Computed values

crystal; symmetry; case; method; remark; highest-frequency Γ mode without LO–TO splitting [1/cm]
H₂O₄U; Cmce; (100) biaxial strain, ε = +2%; r²SCAN; without LO-TO splitting; 3576